First-principles data

rev-vdW-DF2 gives the reaction Al(iPr-amd)I* → AlI* + iPr-amd* on Al/Cu-terminated η2-CuAl(001) (axes b < c < a) (iPr-amd: N,N'-diisopropylacetamidinate) a breaking Al-N bond distance at the TS of 2.89 Å, an absolute value of the transition-state imaginary frequency, frozen slab of 73 cm-1, a net adsorbate charge at the transition state from Bader analysis of -0.82 e and a change in forward activation energy on including zero-point energy of 0.02 eV. rev-vdW-DF2 predicts that the surface reaction Al(N(CH3)2)(ad) + H(ad) → Al(ad) + HN(CH3)2(ad) on Al-terminated Ni2Al3 (10-11) (remark: the saddle is only one stage's, and another may be higher; DFT didn't follow the whole path) has a breaking Al-N bond distance at the TS of 1.91 Å, a N-H separation at the saddle point for the nascent bond of 1.47 Å, an absolute value of the transition-state imaginary frequency, frozen slab of 1247 cm-1, a net adsorbate charge at the transition state from Bader analysis of -0.47 e and a change in forward activation energy on including zero-point energy of -0.05 eV.